First-principles data

Within HSE06 on r2SCAN geometries, a Ga atom (bonded to 4 O; to 5 O without the defect; 3.53 Å from the defect) at an O vacancy holding two H (charge +2; as one H on metal and a hydroxyl; the missing O was bonded to 3 In and 1 Zn; nearest metals Zn at 1.7 Å, In at 2.2 Å, In at 2.3 Å, In at 2.5 Å and Zn at 3.0 Å) in glassy InGaZnO<sub>4</sub> (remark: such values missed their lab check; a learned potential made the glass; the sign means little, as η is near 1) is found to have a quadrupole coupling C_Q of ⁷¹Ga of -9.2 MHz.